DFT results

Formula; Symmetry; Theory; Magnetic moment [μ_B/atom]
CuCoTi2; No. 99; DFT-r2SCAN; 0.25
Cs3RbCo2O5; C2/c; PBE+U; 0.00